Relaxed structures from a DFT study of HCl adsorbed on Si-terminated IrSi(011) (axes b < a < c) precovered with 5.1 OH per nm²

They can include metastable forms and reference structures, such as a clean host or a free molecule. Learned potentials proposed many of the starting structures, and made any amorphous part.

A slab (ClH9Ir48O8Si48), relaxed in rev-vdW-DF2 with the first 48 atoms held:
114
Lattice="13.176 0 0 -5.5698 11.9409 0 0 0 22.5" pbc="T T F"
Si 6.923 2.416 6
Si -0.296 2.818 6
Si 2.237 5.401 6
Si 8.194 5.803 6
Si -2.449 8.386 6
Si 3.507 8.788 6
Si 6.04 11.371 6
Si -1.179 11.774 6
Ir 0.398 0.6 6.788
Ir 4.62 2.107 6.788
Ir 8.888 3.585 6.788
Ir -0.066 5.092 6.788
Ir 4.201 6.571 6.788
Ir 8.423 8.078 6.788
Ir -0.485 9.556 6.788
Ir 3.737 11.063 6.788
Ir 6.696 0.194 7.05
Ir 10.963 1.672 7.05
Ir 2.009 3.179 7.05
Ir 6.277 4.657 7.05
Ir -2.677 6.164 7.05
Ir 1.59 7.643 7.05
Ir 5.812 9.15 7.05
Ir -3.096 10.628 7.05
Si 2.703 0.961 7.837
Si 8.66 1.364 7.837
Si 11.193 3.947 7.837
Si 3.973 4.349 7.837
Si 6.506 6.932 7.837
Si -0.713 7.334 7.837
Si 1.82 9.917 7.837
Si 7.777 10.319 7.837
Si 12.434 0.724 8.916
Si 5.215 1.126 8.916
Si 7.747 3.709 8.916
Si 0.528 4.111 8.916
Si 3.061 6.694 8.916
Si 9.018 7.096 8.916
Si -1.625 9.68 8.916
Si 4.331 10.082 8.916
Ir 10.131 0.415 9.704
Ir 1.222 1.894 9.704
Ir 5.444 3.401 9.704
Ir 9.712 4.879 9.704
Ir 0.758 6.386 9.704
Ir 5.025 7.864 9.704
Ir -3.929 9.371 9.704
Ir 0.339 10.849 9.704
Ir 7.51 1.507 9.877
Ir -1.375 2.957 9.89
Ir 2.822 4.489 9.881
Ir 7.117 5.944 9.884
Ir -1.864 7.477 9.877
Ir 2.43 8.926 9.881
Ir 6.624 10.46 9.88
Ir -2.256 11.913 9.882
Si 3.504 2.271 10.693
Si 9.504 2.636 10.729
Si -1.179 5.256 10.687
Si 4.82 5.625 10.708
Si 7.306 8.242 10.694
Si 0.134 8.611 10.707
Si 2.623 11.226 10.68
Si -4.555 11.598 10.705
Si 0.116 2.081 11.933
Si 6.088 2.495 11.931
Si 8.607 5.072 11.926
Si 1.4 5.473 11.928
Si 3.925 8.046 11.928
Si -3.294 8.466 11.928
Si -0.765 11.04 11.929
Si 5.192 11.451 11.935
Ir 6.841 0.261 12.446
Ir 10.951 1.833 12.525
Ir 2.158 3.24 12.476
Ir 6.268 4.824 12.496
Ir -2.526 6.238 12.454
Ir 1.578 7.802 12.493
Ir 5.957 9.215 12.471
Ir -3.107 10.793 12.488
Ir 4.156 1.307 12.697
Ir -0.53 4.29 12.697
Ir 3.673 5.813 12.723
Ir 7.957 7.28 12.704
Ir -1.015 8.805 12.721
Ir 3.267 10.254 12.683
Ir 7.471 11.784 12.718
Ir 8.364 2.837 12.753
Si 9.014 0.58 13.611
Si 1.857 0.996 13.596
Si 4.359 3.589 13.596
Si 10.358 4.011 13.568
Si -0.331 6.576 13.585
Si 5.66 6.97 13.602
Si 8.157 9.562 13.593
Si 0.978 9.954 13.593
O 10.29 4.221 15.243
O -0.322 6.485 15.248
O 0.945 10.068 15.246
O 8.999 0.413 15.261
O 1.787 1.05 15.254
O 4.411 3.499 15.252
O 5.591 7.053 15.257
O 8.224 9.502 15.252
H 10.88 4.918 15.595
H 1.575 10.722 15.61
H 2.349 1.729 15.673
H 4.985 4.148 15.701
H 0.081 7.242 15.712
H 6.147 7.743 15.663
H -4.58 10.293 15.685
H 8.825 1.235 15.772
H 8.918 3.797 15.99
Cl 7.774 3.225 16.418

A slab (ClH9Ir48O8Si48), relaxed in rev-vdW-DF2 with the first 48 atoms held:
114
Lattice="13.176 0 0 -5.5698 11.9409 0 0 0 22.5" pbc="T T F"
Si 6.923 2.416 6
Si -0.296 2.818 6
Si 2.237 5.401 6
Si 8.194 5.803 6
Si -2.449 8.386 6
Si 3.507 8.788 6
Si 6.04 11.371 6
Si -1.179 11.774 6
Ir 0.398 0.6 6.788
Ir 4.62 2.107 6.788
Ir 8.888 3.585 6.788
Ir -0.066 5.092 6.788
Ir 4.201 6.571 6.788
Ir 8.423 8.078 6.788
Ir -0.485 9.556 6.788
Ir 3.737 11.063 6.788
Ir 6.696 0.194 7.05
Ir 10.963 1.672 7.05
Ir 2.009 3.179 7.05
Ir 6.277 4.657 7.05
Ir -2.677 6.164 7.05
Ir 1.59 7.643 7.05
Ir 5.812 9.15 7.05
Ir -3.096 10.628 7.05
Si 2.703 0.961 7.837
Si 8.66 1.364 7.837
Si 11.193 3.947 7.837
Si 3.973 4.349 7.837
Si 6.506 6.932 7.837
Si -0.713 7.334 7.837
Si 1.82 9.917 7.837
Si 7.777 10.319 7.837
Si 12.434 0.724 8.916
Si 5.215 1.126 8.916
Si 7.747 3.709 8.916
Si 0.528 4.111 8.916
Si 3.061 6.694 8.916
Si 9.018 7.096 8.916
Si -1.625 9.68 8.916
Si 4.331 10.082 8.916
Ir 10.131 0.415 9.704
Ir 1.222 1.894 9.704
Ir 5.444 3.401 9.704
Ir 9.712 4.879 9.704
Ir 0.758 6.386 9.704
Ir 5.025 7.864 9.704
Ir -3.929 9.371 9.704
Ir 0.339 10.849 9.704
Ir 7.508 1.503 9.88
Ir -1.374 2.957 9.885
Ir 2.824 4.492 9.88
Ir 7.114 5.939 9.888
Ir -1.866 7.473 9.879
Ir 2.431 8.928 9.883
Ir 6.624 10.462 9.877
Ir -2.257 11.911 9.883
Si 3.503 2.273 10.68
Si 9.505 2.64 10.711
Si -1.178 5.252 10.696
Si 4.816 5.626 10.726
Si 7.306 8.244 10.682
Si 0.134 8.61 10.704
Si 2.622 11.226 10.694
Si -4.556 11.598 10.708
Si 0.111 2.084 11.929
Si 6.083 2.485 11.923
Si 8.605 5.062 11.927
Si 1.4 5.473 11.934
Si 3.922 8.049 11.934
Si -3.292 8.456 11.925
Si -0.765 11.028 11.925
Si 5.196 11.447 11.93
Ir 6.842 0.251 12.471
Ir 10.946 1.835 12.501
Ir 2.155 3.238 12.464
Ir 6.257 4.817 12.52
Ir -2.527 6.225 12.463
Ir 1.577 7.803 12.493
Ir 5.959 9.211 12.46
Ir -3.115 10.783 12.493
Ir 4.151 1.29 12.676
Ir 8.352 2.83 12.725
Ir -0.533 4.29 12.711
Ir 3.67 5.823 12.748
Ir 7.961 7.269 12.677
Ir -1.019 8.797 12.715
Ir 3.273 10.257 12.7
Ir 7.47 11.788 12.721
Si 9.038 0.606 13.6
Si 1.863 1.001 13.587
Si 4.349 3.576 13.562
Si 10.343 3.989 13.602
Si -0.328 6.58 13.596
Si 5.681 6.993 13.611
Si 8.154 9.559 13.588
Si 0.976 9.955 13.594
O 1.92 1.19 15.242
O 4.445 3.483 15.248
O 10.332 4.216 15.246
O 8.235 9.574 15.246
O 0.986 10.114 15.249
O 9.144 0.639 15.255
O -0.224 6.648 15.253
O 5.778 7.222 15.251
H 3.869 2.793 15.636
H 9.685 3.687 15.749
H -0.753 5.974 15.72
H 7.649 8.913 15.665
H 0.586 9.367 15.734
H 3.054 11.891 15.709
H 1.496 0.478 15.757
H 5.903 6.414 15.796
H 5.796 3.91 16.066
Cl 6.875 4.448 16.663

A slab (ClH9Ir48O8Si48), relaxed in rev-vdW-DF2 with the first 48 atoms held:
114
Lattice="13.176 0 0 -5.5698 11.9409 0 0 0 22.5" pbc="T T F"
Si 6.923 2.416 6
Si -0.296 2.818 6
Si 2.237 5.401 6
Si 8.194 5.803 6
Si -2.449 8.386 6
Si 3.507 8.788 6
Si 6.04 11.371 6
Si -1.179 11.774 6
Ir 0.398 0.6 6.788
Ir 4.62 2.107 6.788
Ir 8.888 3.585 6.788
Ir -0.066 5.092 6.788
Ir 4.201 6.571 6.788
Ir 8.423 8.078 6.788
Ir -0.485 9.556 6.788
Ir 3.737 11.063 6.788
Ir 6.696 0.194 7.05
Ir 10.963 1.672 7.05
Ir 2.009 3.179 7.05
Ir 6.277 4.657 7.05
Ir -2.677 6.164 7.05
Ir 1.59 7.643 7.05
Ir 5.812 9.15 7.05
Ir -3.096 10.628 7.05
Si 2.703 0.961 7.837
Si 8.66 1.364 7.837
Si 11.193 3.947 7.837
Si 3.973 4.349 7.837
Si 6.506 6.932 7.837
Si -0.713 7.334 7.837
Si 1.82 9.917 7.837
Si 7.777 10.319 7.837
Si 12.434 0.724 8.916
Si 5.215 1.126 8.916
Si 7.747 3.709 8.916
Si 0.528 4.111 8.916
Si 3.061 6.694 8.916
Si 9.018 7.096 8.916
Si -1.625 9.68 8.916
Si 4.331 10.082 8.916
Ir 10.131 0.415 9.704
Ir 1.222 1.894 9.704
Ir 5.444 3.401 9.704
Ir 9.712 4.879 9.704
Ir 0.758 6.386 9.704
Ir 5.025 7.864 9.704
Ir -3.929 9.371 9.704
Ir 0.339 10.849 9.704
Ir 7.509 1.505 9.879
Ir -1.376 2.956 9.894
Ir 2.82 4.49 9.874
Ir 7.116 5.941 9.883
Ir -1.866 7.475 9.877
Ir 2.429 8.925 9.882
Ir 6.627 10.461 9.881
Ir -2.26 11.91 9.885
Si 3.507 2.269 10.679
Si 9.512 2.636 10.719
Si -1.182 5.256 10.687
Si 4.818 5.627 10.708
Si 7.306 8.242 10.691
Si 0.132 8.611 10.707
Si 2.628 11.224 10.683
Si -4.56 11.596 10.722
Si 0.116 2.079 11.931
Si 6.085 2.49 11.927
Si 8.604 5.065 11.924
Si 1.391 5.48 11.928
Si 3.922 8.054 11.926
Si -3.297 8.457 11.929
Si -0.774 11.031 11.925
Si 5.204 11.448 11.934
Ir 6.836 0.251 12.445
Ir 2.159 3.251 12.441
Ir 6.257 4.818 12.497
Ir -2.531 6.225 12.461
Ir 1.575 7.805 12.494
Ir 5.962 9.215 12.471
Ir -3.114 10.782 12.505
Ir 10.955 1.819 12.559
Ir 4.154 1.301 12.684
Ir 8.354 2.833 12.721
Ir -0.532 4.289 12.693
Ir 3.666 5.821 12.72
Ir 7.953 7.268 12.694
Ir -1.022 8.797 12.72
Ir 3.269 10.258 12.692
Ir 7.481 11.792 12.752
Si 9.022 0.601 13.599
Si 1.886 1 13.602
Si 4.351 3.591 13.587
Si 10.345 4 13.599
Si -0.334 6.577 13.594
Si 5.663 6.975 13.595
Si 8.161 9.553 13.609
Si 0.976 9.959 13.586
H 11.72 1.438 14.864
O 1.937 1.301 15.227
O 4.416 3.622 15.245
O 10.35 4.241 15.243
O 5.681 7.145 15.249
O 1 10.157 15.237
O 9.01 0.626 15.256
O -0.231 6.616 15.251
O 8.265 9.542 15.26
H 1.106 1.135 15.725
H 3.847 2.951 15.672
H -0.776 5.942 15.7
H 5.258 6.419 15.744
H 7.711 8.867 15.697
H 0.555 9.457 15.75
H 2.863 11.892 15.665
H 10.037 3.495 15.789
Cl 12.056 1.331 16.164
